DFT results

When Rb2BaZn2S4 (P1) is calculated with BLYP (remark: doubtful: it includes the strain energy of another functional's geometry), the energy per atom referenced to the C2/m atomic arrangement is 28.03 meV atom⁻¹.